First-principles data

monoclinic AlRb5O4 (P21/c) was studied in r²SCAN, where its volume equals 22 Å³ per atom. orthorhombic PdSeS (Pca21) was studied in r²SCAN+rVV10, where its shear modulus equals 23 GPa and its Young's modulus equals 60 GPa. monoclinic TaTmSr2O6 (P21/c) was studied in HSE (remark: 4f levels left out), where its theoretical band gap equals 5.5 eV. tetragonal Cu2AgPSe4 (I-4) was studied in r²SCAN, where its bulk modulus equals 65 GPa. DyMgPdAg (F-43m) was studied in r²SCAN, where its resistivity at 300 K equals 21 μΩ cm. orthorhombic Be2Pt2Mn (Immm) was studied in r²SCAN, where its density equals 12.06 g/cm³, its energy above competing phases equals 115 meV/atom, its cohesive energy equals 5.02 eV/atom and its states at Fermi level equals 0.29 per eV per atom. Within HSE, CaTiN2 (I-42d) is found to have a net moment of 0.0 μB per atom. rhombohedral SiB2S3 (R-3) was studied in HSE, where its theoretical band gap equals 0.0 eV. PbW4O12 (Im-3m) was studied in r²SCAN, where its density equals 8.26 g/cm³, its energy above competing phases equals 22 meV/atom, its cohesive energy equals 6.24 eV/atom and its states at Fermi level equals 0.16 per eV per atom. hexagonal Ti3SiC2 (P63/mmc) was studied in linear response in PBEsol, where its electron-phonon coupling λ equals 0.29. Within Boltzmann equation in PET-MAD, on a structure that the potential relaxed and DFT didn't, cubic Al3GaSb4 (P-43m) (temperature: 300) is found to have a share of the lattice thermal conductivity that is tunnelling between modes at 300 K by the Boltzmann equation in a learned potential of 1.00 %, a share of the heat-carrying phonons' scattering that is by four-phonon collisions at 300 K by the Boltzmann equation in a learned potential of 20.0 %, a free path beyond which half of the heat is carried at 300 K by the Boltzmann equation in a learned potential of 874.8 nm, a lattice thermal conductivity along a at 300 K by the Boltzmann equation in a learned potential of 32.24 W/(m K), a lattice thermal conductivity along b at 300 K by the Boltzmann equation in a learned potential of 32.24 W/(m K) and a lattice thermal conductivity along c at 300 K by the Boltzmann equation in a learned potential of 32.24 W/(m K). Ba2HgGe (Fm-3m) was studied in r²SCAN, where its density equals 6.62 g/cm³, its cohesive energy equals 2.74 eV/atom and its states at Fermi level equals 0.04 per eV per atom. tetragonal ScB4 (P4/mbm) was studied in r²SCAN, where its energy of formation equals -0.5 eV per atom. Ti4TaB4N3 (P-3m1) was studied in GGA-PBEsol, where its net moment equals 0.0 μB per atom. Within HSE06+D3, rhombohedral SnGeSeS (R3m) is found to have a theoretical least direct gap of 0.48 eV, a density of 5.22 g/cm³ and an energy above competing phases of 86 meV/atom. Within r²SCAN, LiGaTi2O6 (P-31m) is found to have a bulk modulus of 192 GPa. Te8S (C2) was studied in HSE, where its theoretical band gap equals 0.6 eV. monoclinic AlGa3 (Cm) was studied in r²SCAN, from the Fermi surface, where its mean plasma frequency equals 4.52 eV. rhombohedral Zr5KN6 (R-3m) was studied in r²SCAN, where its density equals 6.12 g/cm³, its energy above competing phases equals 27 meV/atom, its cohesive energy equals 6.56 eV/atom and its states at Fermi level equals 0.28 per eV per atom. Within r²SCAN, triclinic Sn2Ir3CoCaSb10 (P1) is found to have a theoretical band gap of 0.1 eV. Within r²SCAN, orthorhombic SrTeO3 (Pbca) is found to have a density of 4.84 g/cm³, an energy above competing phases of 64 meV/atom and a cohesive energy of 4.56 eV/atom. In experiments on SrTeO3 (phase not stated), the density is 4.82 g/cm³. Within r²SCAN, tetragonal ZnCdMg30O32 (P4/mmm) is found to have a shear modulus of 127 GPa and a Young's modulus of 303 GPa. GaAl3N4 (Cm) was studied in r²SCAN, where its lattice thermal conductivity in its best direction at 300 K by the Boltzmann equation in r2SCAN equals 173.15 W/(m K) and its rise in the lattice thermal conductivity in r2SCAN at 300 K with one isotope of each element equals 3.8 %. orthorhombic Th4Ga3Pd11La2O10 (Cmce) was studied in r²SCAN, where its net moment equals 0.0 μB per atom.